1. Ta2Se3S2 (C2/m): vdW-DF-cx (remark: doubtful: the cell and its end members may not have kept one structure) energy of mixing from Ta2S5 and Ta2Se5 in the C2/m structure 0.839 meV/atom
2. Ta2Se4S (Cm): MACE-MPA-0 (machine-learned potential) (remark: doubtful: it includes the strain energy of another functional's geometry) energy of mixing from Ta2S5 and Ta2Se5 in the C2/m structure 3.421 meV/atom